Simulation summary

At the r²SCAN level, Ca1 Cu2 Mg2 (I4/mmm, No. 139) shows a volume of 20 Å³ per atom.